Crystal & Space group & Method & Energy above hull (E_hull) [meV per atom] & E_coh [eV per atom] & ρ [g cm⁻³] \\
\hline
Ca6ZrS8 & Fm-3m & r2SCAN & 0.0 & 5.12 & 2.70 \\